Computed values

monoclinic ZrO2 [P21/c], As on Zr's site, charge 0, spin 1/2, about C1 symmetry, nucleus: O with 3 Zr at 2.10 to 2.18 Å, 2.62 Å from the atom with the most spin by DD-PBE0 on HSE06 geometries (remark: this charge is never the stable one) => isotropic ¹⁷O HFCC -40.5 MHz, anisotropic ¹⁷O hyperfine coupling constant b (A∥ = a + 2b) -12.9 MHz, ¹⁷O quadrupole coupling constant -0.79 MHz, net spin within the atom's Voronoi cell 0.085 electrons
cubic Y2O3 [Ia-3], vacancy of O next to a vacancy of O, charge -1, spin 1/2, about C2 symmetry, nucleus: O with 4 Y at 2.22 to 2.32 Å, 4.58 Å from the atom with the most spin, mean of 2 alike by DD-PBE0 on HSE06 geometries => isotropic ¹⁷O HFCC -4.82 MHz, anisotropic ¹⁷O hyperfine coupling constant b (A∥ = a + 2b) -0.86 MHz, ¹⁷O quadrupole coupling constant -0.69 MHz, net spin within the atom's Voronoi cell 0.021 electrons
theta-alumina, Al vacancy defect, charge +1, spin 1, on the Al site with 4 O at a mean 1.77 Å, about C1 symmetry, nucleus: O with 2 Al at 1.89 to 1.90 Å, with the most spin by r²SCAN on HSE06 geometries (remark: the state is in doubt; in a test radical the isotropic part was over 25% off the all-electron value) => isotropic ¹⁷O HFCC -50.9 MHz, anisotropic ¹⁷O hyperfine coupling constant b (A∥ = a + 2b) -64.7 MHz
rutile GeO2 [P42/mnm], Cu on Ge's site, charge -1, spin 1, about D2h symmetry, nucleus: O with 3 Ge at 1.89 Å, 4.35 Å from the atom with the most spin, mean of 2 alike by DD-PBE0 on HSE06 geometries => isotropic ¹⁷O HFCC -3.88 MHz, anisotropic ¹⁷O hyperfine coupling constant b (A∥ = a + 2b) -1.25 MHz, ¹⁷O quadrupole coupling constant 7.99 MHz, net spin within the atom's Voronoi cell 0.012 electrons
alpha-quartz silica, B at the Si position paired with Cu at an interstitial site, charge -1, spin 1/2, about C2 symmetry, nucleus: O with 2 Si at 1.61 to 1.62 Å, 3.39 Å from the atom with the most spin, mean of 2 alike by r²SCAN on HSE06 geometries (remark: this charge is never the stable one; in a test radical the isotropic part was over 25% off the all-electron value) => isotropic ¹⁷O HFCC -6.28 MHz, anisotropic ¹⁷O hyperfine coupling constant b (A∥ = a + 2b) -0.86 MHz
monoclinic hafnium oxide, In at the Hf position, charge 0, spin 1/2, about C1 symmetry, nucleus: O with 2 Hf at 2.03 to 2.08 Å and 1 In at 2.09 Å, 2.72 Å from the atom with the most spin by PBEsol on HSE06 geometries (remark: a lower, rearranged state exists) => isotropic ¹⁷O HFCC -4.62 MHz, anisotropic ¹⁷O hyperfine coupling constant b (A∥ = a + 2b) -5.48 MHz, ¹⁷O quadrupole coupling constant -2.41 MHz, net spin within the atom's Voronoi cell 0.033 electrons
wurtzite ZnO [P63mc], Sn on Zn's site, charge +1, spin 1/2, about C3v symmetry, nucleus: O with 4 Zn at 1.96 to 1.99 Å, 3.79 Å from the atom with the most spin, mean of 9 alike by r²SCAN on HSE06 geometries (remark: probably depends on the cell's size; in a test radical the isotropic part was over 25% off the all-electron value) => isotropic ¹⁷O HFCC -17.8 MHz, anisotropic ¹⁷O hyperfine coupling constant b (A∥ = a + 2b) -0.78 MHz
HZO [Pc], Hf vacancy defect, polar orthorhombic phase, Hf and Zr in alternate (001) planes, charge -3, spin 1/2, about C1 symmetry, nucleus: O with 2 Zr at 2.15 to 2.31 Å, 2 Hf at 2.16 to 2.26 Å and 1 O at 2.20 Å, 2.2 Å from the atom with the most spin by PBEsol on HSE06 geometries (remark: this charge is never the stable one) => isotropic ¹⁷O HFCC -41.2 MHz, anisotropic ¹⁷O hyperfine coupling constant b (A∥ = a + 2b) -34.5 MHz, ¹⁷O quadrupole coupling constant -3.02 MHz, net spin within the atom's Voronoi cell 0.214 electrons
antiferrodistortive strontium titanate, oxygen–strontium divacancy, charge +1, spin 1/2, on the O site with 4 Sr and 2 Ti at a mean 2.49 Å, about C1 symmetry, nucleus: O with 2 Ti at 1.95 to 1.98 Å and 2 Sr at 2.60 to 2.67 Å, 2.89 Å from the atom with the most spin, mean of 2 alike by r²SCAN on HSE06 geometries (remark: this charge is never the stable one; some of the distortion may be the host's own; in a test radical the isotropic part was over 25% off the all-electron value) => isotropic ¹⁷O HFCC -6.68 MHz, anisotropic ¹⁷O hyperfine coupling constant b (A∥ = a + 2b) -5.57 MHz
magnesium oxide, Mg vacancy defect paired with H at an interstitial site, charge +1, spin 1, about Cs symmetry, nucleus: O with 6 Mg at 2.05 to 2.14 Å, 5.9 Å from the atom with the most spin by HSE (remark: HSE06, which gave the structure, may spread the hole too far) => isotropic ¹⁷O HFCC -0.82 MHz, anisotropic ¹⁷O hyperfine coupling constant b (A∥ = a + 2b) -2.64 MHz, ¹⁷O quadrupole coupling constant -0.66 MHz, quadrupolar asymmetry parameter η<sub>Q</sub> 0.50, net spin within the atom's Voronoi cell 0.029 electrons, integrated p spin density inside the atomic PAW sphere 0.026 electrons
anatase titanium dioxide, Fe at the Ti position, charge +2, spin 2, about Cs symmetry, nucleus: O with 1 Fe at 1.84 Å and 2 Ti at 1.98 Å, 1.84 Å from the atom with the most spin by r²SCAN on HSE06 geometries (remark: a lower, rearranged state exists; in a test radical the isotropic part was over 25% off the all-electron value) => isotropic ¹⁷O HFCC -3.26 MHz, anisotropic ¹⁷O hyperfine coupling constant b (A∥ = a + 2b) -4.79 MHz
IGZO [P2/m], O self-interstitial, Ga and Zn ordered in rows, charge -1, spin 1/2, about Cs symmetry, nucleus: O with 1 Ga at 1.92 Å, 2 Zn at 1.95 to 1.96 Å and 1 O at 2.08 Å, part of the defect and with the most spin by DD-PBE0 on HSE06 geometries (remark: this charge is never the stable one; the state is in doubt) => isotropic ¹⁷O HFCC -60.8 MHz, anisotropic ¹⁷O hyperfine coupling constant b (A∥ = a + 2b) -81.6 MHz, ¹⁷O quadrupole coupling constant -6.95 MHz, net spin within the atom's Voronoi cell 0.500 electrons
c-indium oxide, F at the O position paired with an In vacancy defect, charge -1, spin 1/2, on the In site with 6 O at a mean 2.19 Å, about C1 symmetry, nucleus: O with 3 In at 2.10 to 2.11 Å, 2.99 Å from the atom with the most spin by HSE (remark: this charge is never the stable one) => isotropic ¹⁷O HFCC -5.32 MHz, anisotropic ¹⁷O hyperfine coupling constant b (A∥ = a + 2b) -4.79 MHz, ¹⁷O quadrupole coupling constant 3.83 MHz, quadrupolar asymmetry parameter η<sub>Q</sub> 0.12, net spin within the atom's Voronoi cell 0.025 electrons, N<sub>s</sub>↑ − N<sub>s</sub>↓ in the atom's PAW sphere 0.001 electrons